First-principles data

When an O atom (bonded to 2 In, 1 Ga and 1 Zn; 3.96 Å from the defect) at an O vacancy holding one H (charge +1; as H on metal; the missing O was bonded to 2 In and 1 Zn; nearest metals In at 1.9 Å, Zn at 2.3 Å, In at 2.6 Å, Ga at 2.9 Å and Ga at 3.3 Å) in a-In–Ga–Zn–O with cation ratio In:Ga:Zn = 3:2:1 is calculated with HSE06 on r2SCAN geometries (remark: such values missed their lab check; a learned potential made the glass; includes a lasting rearrangement of the glass), the quadrupole coupling C_Q of ¹⁷O is 1.15 MHz.
We ran r²SCAN on an O vacancy holding one H in amorphous InGaZnO4 (cooled at 270 K/ps) (remark: a learned potential made the glass; not checked against measurements) and found that its standard deviation over sites of the reaction energy per H of filling the vacancy from H2 gas (charge 0 when empty and +1 when filled, Fermi level at the conduction band minimum) is 0.30 eV and its standard deviation over sites of the reaction energy per H of filling the vacancy from H2 gas (charge +2 when empty and +1 when filled, Fermi level at the conduction band minimum) is 0.47 eV.
When the aqueous cleavage of the In-O bond of In(OH)2(H2O)-OIn(OH)2(H2O) (a cluster model of In2O3) by water (3 further explicit waters, in pure water, hydrolysis) is calculated with PBE0-D3(BJ)/SMD//B3LYP-D4 (remark: this method missed its lab check; the change with temperature is unreliable; the metal has fewer neighbors than in many solids, so may react far more easily than its film; the metal may hold too few waters; ωB97M-V's barriers on metals are below measured ones; forms with a further bridge, which can be much lower, were left out), the log10 of the Eyring rate per bond in s⁻¹ (80 °C, in pure water) is 7.7 and the log10 of the Eyring rate per bond in s⁻¹ (160 °C, in pure water) is 8.5.
When Ta_Al in NiAl (Pm3̄m, #221) (rich limits set by the pure elements or spontaneous vacancies, ignoring other compounds) is calculated with PBEsol on r2SCAN geometries (remark: not checked against measurements), the solution energy (Ni-rich, Ta from bulk Ta) is -0.03 eV and the solution energy (Al-rich, Ta from bulk Ta) is 1.08 eV.